Calculations on VCoSi (F-43m) (+3% uniaxial strain along [001]) with DFT-PBEsol (remark: without LO-TO splitting) yield a maximum zone-center phonon frequency (no LO-TO splitting) of 373 cm^-1.
Calculations on SnSi<sub>2</sub>Ge<sub>3</sub> (I-4m2) with PET-OMat-S (machine-learned potential) (remark: without LO-TO splitting) yield a maximum zone-center phonon frequency (no LO-TO splitting) of 370 cm^-1.
Calculations on ordered InSe<sub>0.875</sub>S<sub>0.125</sub> (Pm) with PET-OMAD-S+D3(BJ) (machine-learned potential) (remark: without LO-TO splitting) yield a maximum zone-center phonon frequency (no LO-TO splitting) of 280 cm^-1.
With DFT-PBEsol, we obtain for Mg<sub>4</sub>HfSiO<sub>8</sub> (F-43m) (remark: without LO-TO splitting) a maximum zone-center phonon frequency (no LO-TO splitting) of 830 cm^-1.